Simulation summary

Crystal & Case & Functional & Remark & Isotropic ⁹¹Zr hyperfine coupling a [MHz] \\
\hline
m-zirconia & N-Mg pair (N$_{\mathrm{O}}$–Mg$_{\mathrm{Zr}}$), charge 0, spin 1/2, on the O site with 3 Zr at a mean 2.09 Å, about C1 symmetry, nucleus: Zr with 6 O at 2.11 to 2.22 Å and 1 N at 2.24 Å, 2.24 Å from the atom with the most spin & r2SCAN on HSE06 geometries & the isotropic part is numerically unsure by about 3 MHz; the isotropic part lacks core polarization; in a test radical the isotropic part was over 25% off the all-electron value & 15.3 \\